DFT results

formula, symmetry, method, total magnetic moment per atom [μB per atom]
Pd5Zn2, I4/mmm, LDA, 0.00